DFT results

formula	space group	theory	result
Ir<sub>2</sub>Co	Immm, orthorhombic	DFT (r2SCAN)	elastic constant (C11) 609 GPa; elastic constant (C12) 196 GPa; elastic constant (C13) 143 GPa; elastic constant (C22) 432 GPa; elastic constant (C23) 220 GPa; elastic constant (C33) 557 GPa
FeY<sub>2</sub>B<sub>10</sub>	Pbam, orthorhombic	DFT (r2SCAN)	elastic constant (C44) 80.4 GPa; elastic constant (C55) 71.9 GPa; elastic constant (C66) 223 GPa